DFT results

[PBEsol] stannite Cu2HgSiTe4, manganese incorporated on the silicon sublattice, substituted fraction x = 1/4: ΔE_sub = 0.49 eV
[PBEsol] SiO2 in P-1, Mg substituting for Si (site 2 of 2), 1 in 12: ΔE_sub = 6.77 eV